Computed values

Calculations on the gas-phase reaction Li(NEt2) → Li + NEt2 with a collision-limit estimate on r²SCAN-D4//PBE0-D3(BJ) (remark: not checked against measurements) yield a log10 of an upper bound on the high-pressure rate constant in s⁻¹ (200 °C) of -8.3, a log10 of an upper bound on the high-pressure rate constant in s⁻¹ (300 °C) of -4.0 and a log10 of an upper bound on the high-pressure rate constant in s⁻¹ (400 °C) of -1.0.

With a collision-limit estimate on PBE0-D3(BJ), we obtain for the gas-phase reaction [WCl5]2 → 2 WCl5 (remark: not checked against measurements; a ground state's spin is unsure; spin-orbit coupling is treated only roughly) a log10 of an upper bound on the high-pressure rate constant in s⁻¹ (200 °C) of 11.7 and a log10 of an upper bound on the high-pressure rate constant in s⁻¹ (300 °C) of 13.0.

Calculations on the gas-phase reaction SbHCl2 → SbCl2 + H with a collision-limit estimate on ωB97M-V//PBE0-D3(BJ) (remark: not checked against measurements) yield a log10 of an upper bound on the high-pressure rate constant in s⁻¹ (200 °C) of -11.8, a log10 of an upper bound on the high-pressure rate constant in s⁻¹ (300 °C) of -6.8 and a log10 of an upper bound on the high-pressure rate constant in s⁻¹ (400 °C) of -3.4.

With a collision-limit estimate on ωB97M-V//PBE0-D3(BJ), we obtain for the gas-phase reaction ZrEt(OMe)3 → Zr(OMe)3 + Et (remark: not checked against measurements) a log10 of an upper bound on the high-pressure rate constant in s⁻¹ (200 °C) of -10.5, a log10 of an upper bound on the high-pressure rate constant in s⁻¹ (300 °C) of -5.1 and a log10 of an upper bound on the high-pressure rate constant in s⁻¹ (400 °C) of -1.4.

With a collision-limit estimate on ωB97M(2)//PBE0-D3(BJ), we obtain for the gas-phase reaction Al(allyl)3 → Al(allyl)2 + allyl (remark: not checked against measurements) a log10 of an upper bound on the high-pressure rate constant in s⁻¹ (200 °C) of -10.9, a log10 of an upper bound on the high-pressure rate constant in s⁻¹ (300 °C) of -5.6 and a log10 of an upper bound on the high-pressure rate constant in s⁻¹ (400 °C) of -1.9.

Calculations on the gas-phase reaction AlEt3(AsH3) → AlEt3 + AsH3 with a collision-limit estimate on PBE0-D3(BJ) (remark: not checked against measurements) yield a log10 of an upper bound on the high-pressure rate constant in s⁻¹ (200 °C) of 12.6.

Calculations on the gas-phase reaction ZnMe(acac) → Zn(acac) + Me (acac: acetylacetonato) with a collision-limit estimate on PBE0-D3(BJ) (remark: not checked against measurements) yield a log10 of an upper bound on the high-pressure rate constant in s⁻¹ (200 °C) of -15.6, a log10 of an upper bound on the high-pressure rate constant in s⁻¹ (300 °C) of -9.7 and a log10 of an upper bound on the high-pressure rate constant in s⁻¹ (400 °C) of -5.6.

Calculations on the gas-phase reaction Ga(NH2)3 → Ga(NH2)2 + NH2 with a collision-limit estimate on ωB97M-V//PBE0-D3(BJ) (remark: not checked against measurements) yield a log10 of an upper bound on the high-pressure rate constant in s⁻¹ (200 °C) of -22.4, a log10 of an upper bound on the high-pressure rate constant in s⁻¹ (300 °C) of -15.3 and a log10 of an upper bound on the high-pressure rate constant in s⁻¹ (400 °C) of -10.3.

With a collision-limit estimate on ωB97M-V//PBE0-D3(BJ), we obtain for the gas-phase reaction GePhCl3 → GeCl3 + Ph (remark: not checked against measurements) a log10 of an upper bound on the high-pressure rate constant in s⁻¹ (200 °C) of -20.7, a log10 of an upper bound on the high-pressure rate constant in s⁻¹ (300 °C) of -13.7 and a log10 of an upper bound on the high-pressure rate constant in s⁻¹ (400 °C) of -8.7.

Calculations on the gas-phase reaction Al(tBu)Cl2 → AlCl2 + tBu with a collision-limit estimate on PBE0-D3(BJ) (remark: not checked against measurements) yield a log10 of an upper bound on the high-pressure rate constant in s⁻¹ (200 °C) of -11.2, a log10 of an upper bound on the high-pressure rate constant in s⁻¹ (300 °C) of -5.9 and a log10 of an upper bound on the high-pressure rate constant in s⁻¹ (400 °C) of -2.2.

Calculations on the gas-phase reaction BMe3(NHMe2) → BMe3 + HNMe2 with a collision-limit estimate on r²SCAN-D4//PBE0-D3(BJ) (remark: not checked against measurements; at the collision or kT/h limit) yield a log10 of an upper bound on the high-pressure rate constant in s⁻¹ (300 °C) of 13.1 and a log10 of an upper bound on the high-pressure rate constant in s⁻¹ (400 °C) of 13.1.

Calculations on the gas-phase reaction SiH3(NC4H8) → SiH3 + NC4H8 (NC4H8: pyrrolidino) with a collision-limit estimate on ωB97M(2)//PBE0-D3(BJ) (remark: not checked against measurements) yield a log10 of an upper bound on the high-pressure rate constant in s⁻¹ (200 °C) of -22.8, a log10 of an upper bound on the high-pressure rate constant in s⁻¹ (300 °C) of -15.5 and a log10 of an upper bound on the high-pressure rate constant in s⁻¹ (400 °C) of -10.4.

With a collision-limit estimate on PBE0-D3(BJ), we obtain for the gas-phase reaction AsMe3 → AsMe2 + Me (remark: not checked against measurements) a log10 of an upper bound on the high-pressure rate constant in s⁻¹ (200 °C) of -10.6, a log10 of an upper bound on the high-pressure rate constant in s⁻¹ (300 °C) of -5.5 and a log10 of an upper bound on the high-pressure rate constant in s⁻¹ (400 °C) of -1.9.

With a collision-limit estimate on PBE0-D3(BJ), we obtain for the gas-phase reaction WCl(OH)5 → WCl(OH)4 + OH (remark: not checked against measurements) a log10 of an upper bound on the high-pressure rate constant in s⁻¹ (200 °C) of -15.1, a log10 of an upper bound on the high-pressure rate constant in s⁻¹ (300 °C) of -9.3 and a log10 of an upper bound on the high-pressure rate constant in s⁻¹ (400 °C) of -5.2.

With a collision-limit estimate on CCSD(T)//PBE0-D3(BJ), we obtain for the gas-phase reaction Al(nPr)Cl2 → AlCl2 + nPr (remark: not checked against measurements) a log10 of an upper bound on the high-pressure rate constant in s⁻¹ (200 °C) of -17.3, a log10 of an upper bound on the high-pressure rate constant in s⁻¹ (300 °C) of -10.9 and a log10 of an upper bound on the high-pressure rate constant in s⁻¹ (400 °C) of -6.4.

With a collision-limit estimate on PBE0-D3(BJ), we obtain for the gas-phase reaction Hf(NHMe)(OMe)3 → Hf(OMe)3 + NHMe (remark: not checked against measurements) a log10 of an upper bound on the high-pressure rate constant in s⁻¹ (200 °C) of -21.5, a log10 of an upper bound on the high-pressure rate constant in s⁻¹ (300 °C) of -14.1 and a log10 of an upper bound on the high-pressure rate constant in s⁻¹ (400 °C) of -8.9.

Calculations on the gas-phase reaction TiCl4(py) → TiCl4 + pyridine (py: pyridine) with a collision-limit estimate on CCSD(T)//PBE0-D3(BJ) (remark: not checked against measurements) yield a log10 of an upper bound on the high-pressure rate constant in s⁻¹ (200 °C) of 10.6, a log10 of an upper bound on the high-pressure rate constant in s⁻¹ (300 °C) of 11.9 and a log10 of an upper bound on the high-pressure rate constant in s⁻¹ (400 °C) of 12.8.

With a collision-limit estimate on r²SCAN-D4//PBE0-D3(BJ), we obtain for the gas-phase reaction ScEt3 → ScEt2 + Et (remark: not checked against measurements) a log10 of an upper bound on the high-pressure rate constant in s⁻¹ (200 °C) of -10.0, a log10 of an upper bound on the high-pressure rate constant in s⁻¹ (300 °C) of -4.9 and a log10 of an upper bound on the high-pressure rate constant in s⁻¹ (400 °C) of -1.3.

With a collision-limit estimate on r²SCAN-D4//PBE0-D3(BJ), we obtain for the gas-phase reaction Cd(NEtMe)2 → Cd(NEtMe) + NEtMe (remark: not checked against measurements) a log10 of an upper bound on the high-pressure rate constant in s⁻¹ (200 °C) of -0.5, a log10 of an upper bound on the high-pressure rate constant in s⁻¹ (300 °C) of 3.2 and a log10 of an upper bound on the high-pressure rate constant in s⁻¹ (400 °C) of 5.8.

Calculations on the gas-phase reaction SnCl3(OiPr) → SnCl3 + OiPr with a collision-limit estimate on CCSD(T)//PBE0-D3(BJ) (remark: not checked against measurements) yield a log10 of an upper bound on the high-pressure rate constant in s⁻¹ (200 °C) of -16.3, a log10 of an upper bound on the high-pressure rate constant in s⁻¹ (300 °C) of -10.0 and a log10 of an upper bound on the high-pressure rate constant in s⁻¹ (400 °C) of -5.6.

Calculations on the gas-phase reaction Ni(allyl)2 → Ni(allyl) + allyl with a collision-limit estimate on CCSD(T)//PBE0-D3(BJ) (remark: not checked against measurements; a large T1 diagnostic; the program warned about an electronic state) yield a log10 of an upper bound on the high-pressure rate constant in s⁻¹ (200 °C) of -21.4, a log10 of an upper bound on the high-pressure rate constant in s⁻¹ (300 °C) of -14.1 and a log10 of an upper bound on the high-pressure rate constant in s⁻¹ (400 °C) of -9.0.

Calculations on the gas-phase reaction SnH2(CO) → SnH2 + CO with a collision-limit estimate on ωB97M(2)//PBE0-D3(BJ) (remark: not checked against measurements) yield a log10 of an upper bound on the high-pressure rate constant in s⁻¹ (200 °C) of 11.6, a log10 of an upper bound on the high-pressure rate constant in s⁻¹ (300 °C) of 12.3 and a log10 of an upper bound on the high-pressure rate constant in s⁻¹ (400 °C) of 12.8.

With a collision-limit estimate on PBE0-D3(BJ), we obtain for the gas-phase reaction SiI → Si + I (remark: not checked against measurements) a log10 of an upper bound on the high-pressure rate constant in s⁻¹ (200 °C) of -18.9, a log10 of an upper bound on the high-pressure rate constant in s⁻¹ (300 °C) of -13.0 and a log10 of an upper bound on the high-pressure rate constant in s⁻¹ (400 °C) of -8.9.

Calculations on the gas-phase reaction Hf(NMe2)3(dmae) → Hf(NMe2)3 + dmae (dmae: 2-dimethylaminoethoxo) with a collision-limit estimate on PBE0-D3(BJ) (remark: not checked against measurements) yield a log10 of an upper bound on the high-pressure rate constant in s⁻¹ (200 °C) of -34.1, a log10 of an upper bound on the high-pressure rate constant in s⁻¹ (300 °C) of -24.4 and a log10 of an upper bound on the high-pressure rate constant in s⁻¹ (400 °C) of -17.6.